First-principles data

gas-phase dissociative ionization e⁻ + GeH2MeCl → GeH2Cl⁺ + CH3 + 2 e⁻ by ωB97M-V//ωB97X-D3(BJ) (remark: not checked against measurements) -> Eth (thermochemical, 0 K) 11.31 eV
a single Co adatom on Cu(111) with a quarter monolayer of S by RPBE (remark: the same calculation in r2SCAN+rVV10 missed its lab check on metal adatoms; the added element's arrangement is assumed) -> atomic adsorption energy with respect to the isolated atom (negative means binding) -3.491 eV
C at the Ir(111)/TiN(001) coincidence interface, one solute atom per 1.02 nm², matched at 16:11 surface cells, rotated by 4.3°, TiN strained by 3.6% and 0.3% by PBEsol (remark: not checked against measurements; an idealized interface, with no sites tried inside the TiN) -> min E_seg vs. interstitial solute in bulk Ir (E_seg < 0: segregation favored) -2.49 eV
O2 adsorbed on Si-terminated C49-TiSi2(021) (axes a < c < b) by rev-vdW-DF2 (remark: this method missed its lab check; some starts fell apart, so it may be short-lived) -> adsorption energy ΔE_ads (exothermic negative) -2.81 eV, E_f (vs. H2O(g), H2(g)) 2.04 eV
Co in Fm-3m, free-standing 1.2 nm thick (111) film, 6 atomic layers by PBEsol -> Fermi-level DOS per atom 0.855 states/(eV atom)
N interstitial at the coincidence-site-lattice interface between NiAl(110) and Si-terminated 3C-SiC(111), one solute atom per 1.16 nm², matched at 10:14 surface cells, rotated by 10.9°, SiC strained by 1.4% and -0.6% by r2SCAN (remark: this method missed its lab check; an idealized interface, with no sites tried inside the SiC; includes a transfer of charge that parted faces wouldn't have) -> ΔW_sep per solute atom (Rice-Wang), solute on the SiC fracture surface, negative for embrittlement 0.26 eV, solute effect on work of separation, ΔW_sep per unit area, solute on the SiC cleavage surface 0.04 J/m²
CaF2 bulk in Fm-3m, etch reaction CaF2(s) + Hhfac(g) → CaF(hfac)(g) + HF(g) by HSE06-D3(BJ)//r2SCAN+rVV10 (remark: only r2SCAN+rVV10 has a lab check's verdict) -> overall reaction energy per atom removed 3.68 eV
ditantalum carbide (Ta2C) in P-3m1, solute Ni atoms, rich limits set by the pure elements or spontaneous vacancies, ignoring other compounds by optB86b-vdW on r2SCAN geometries (remark: the same calculation in r2SCAN missed its lab check) -> equilibrium activation energy for diffusion by the Ta vacancy mechanism, relative to its most stable site (Ta-rich limit) 7.86 eV, equilibrium activation energy Q for diffusion via Ta vacancies in the C-rich limit, measured from its lowest-energy site 6.87 eV
bare TiN(100) slab, MoCl5 adsorbed on a full inhibitor layer of HCOOH (bound by HCOOH → CHO2* + ½ H2; 5.6 per nm²), less one molecule per cell,, 1.78 nm² cell, gas at 10 Pa by transition-state theory on optB88-vdW//r2SCAN+rVV10 (remark: not checked against measurements; with estimated vibrations) -> lg θeq for molecular adsorption at 400 °C, with no reactions considered 0.0
amorphous SiO2 surface with 4.1 OH groups per nm², band of the bend of OH bonded to Si (mixed with the Si-O stretch of OH bonded to Si; motion of the slab's own bonds; the 2nd highest in wavenumber of 4 such; one mode per cell) at the reacting site before the step O-H* + SiMe3(NMe2) → O-SiMe2(NMe2)* + CH4, 1.5 nm² cell by rev-vdW-DF2 (remark: such values missed their lab check in r2SCAN+rVV10; one small patch, and a learned potential made the glass) -> harmonic wavenumber 1039 cm⁻¹
hydroxylated bixbyite In2O3(111), with 3.4 bridging OH per nm², band of the skeletal bend at Mo bonded to Cl and three O (mixed with the skeletal bend at In bonded to six O; 3 modes per cell) at the reacting site after the step O-H* + MoO2Cl2 → O-MoO2Cl* + HCl, 1.8 nm² cell by PBEsol (remark: not checked against measurements; noisy force constants; the product may have lower forms; rough, from few k-points) -> integrated IR absorption intensity per cell, summed over both in-plane polarisations 47 km/mol
one Ru atom on free-standing pristine monolayer 1H-MoS2, at 2% biaxial tension by rev-vdW-DF2 on r2SCAN+rVV10 geometries (remark: not checked against measurements; assumes that the spin changes freely) -> cross-layer diffusion barrier starting at the landing site 2.02 eV